We ran r2SCAN+U on orthorhombic YFe2CmO6 in Pmc2_1, orthorhombic and found that its M_tot is 0.00 μB per formula unit.

We ran r²SCAN on monoclinic Ag2CmO4 in C2/c, monoclinic and found that its M_tot is 6 μB per formula unit and its magnetization is 0.76 T.

When cubic Ba2CmReO6 in Fm-3m, cubic is calculated with r²SCAN, the M_tot is 5 μB per formula unit, the magnetization is 0.38 T and the spin polarisation at the Fermi level is -100 %.

We ran r²SCAN on monoclinic CmTa2O7 in C2/m, monoclinic and found that its M_tot is 6 μB per formula unit, its magnetization is 0.57 T and its spin polarisation at the Fermi level is 100 %.

When orthorhombic BiCmS3 in Pnma, orthorhombic is calculated with r²SCAN, the M_tot is 0.00 μB per formula unit.

We ran r²SCAN on Na5CmO5 in C2/m and found that its M_tot is 5 μB per formula unit, its magnetization is 0.38 T and its spin polarisation at the Fermi level is 100 %.

When rhombohedral AmCm4O10 in R-3m, rhombohedral is calculated with r²SCAN, the M_tot is 29 μB per formula unit, the magnetization is 1.70 T and the spin polarisation at the Fermi level is 100 %.

When RaCo2CmO5 in P4/mmm is calculated with r2SCAN+U, the M_tot is 0.00 μB per formula unit.

We ran r²SCAN on monoclinic Cm(OH)2F in P2_1/m, monoclinic and found that its M_tot is 0.00 μB per formula unit.

We ran r2SCAN+U on cubic Mn3Cr4CmO12 in Im-3, cubic and found that its M_tot is 17 μB per formula unit and its magnetization is 0.98 T.

When tetragonal K2Cm2Ti3O10 in I4/mmm, tetragonal is calculated with r²SCAN, the M_tot is 0.00 μB per formula unit.

We ran r²SCAN on orthorhombic SrAl3CmO7 in Cmm2, orthorhombic and found that its M_tot is 0.00 μB per formula unit.

When monoclinic CmCH in C2/m, monoclinic is calculated with r²SCAN, the M_tot is 0.00 μB per formula unit.

We ran r²SCAN on Cs4CmO5 in I4 and found that its M_tot is 4 μB per formula unit, its magnetization is 0.19 T and its spin polarisation at the Fermi level is 100 %.

When monoclinic YCm3(PO4)4 in Cm, monoclinic is calculated with r²SCAN, the M_tot is 7 μB per formula unit and the magnetization is 0.27 T.

We ran r²SCAN on triclinic PdCm4O7 in P-1, triclinic and found that its M_tot is 0.00 μB per formula unit.

We ran r²SCAN on CsCm(SeO4)2 in P-3 and found that its M_tot is 0.00 μB per formula unit.

When NaCu2CmF8 in I422 is calculated with r2SCAN+U, the M_tot is 5 μB per formula unit and the magnetization is 0.38 T.

When rhombohedral Th3CmO8 in R-3m, rhombohedral is calculated with r²SCAN, the M_tot is 6 μB per formula unit, the magnetization is 0.41 T and the spin polarisation at the Fermi level is 100 %.

We ran r²SCAN on orthorhombic AcCmZr2O7 in Imma, orthorhombic and found that its M_tot is 0.00 μB per formula unit.

When UCm6O12 in R-3 is calculated with r²SCAN, the M_tot is 0.00 μB per formula unit.

We ran r²SCAN on tetragonal La4CmN5 in I4, tetragonal and found that its M_tot is 0.00 μB per formula unit.

When rhombohedral Cm5PS4 in R-3m, rhombohedral is calculated with r²SCAN, the M_tot is 0.00 μB per formula unit.

When trigonal FrCm(SO4)2 in P-3, trigonal is calculated with r²SCAN, the M_tot is 0.00 μB per formula unit.